Computed values

crystal & symmetry & system & functional & remark & V$_{rel}$ [Å3] \\
\hline
CoSi & P2$_{1}$3 & O bound to the Co vacancy, O next to 2 Si and 1 Co & r2SCAN meta-GGA & rough, from a coarse k-mesh & 3.3 \\
ScAl & Pm-3m & O bound to the Al vacancy, O next to 1 Al and 4 Sc & r2SCAN meta-GGA & rough, from a coarse k-mesh & -2.0 \\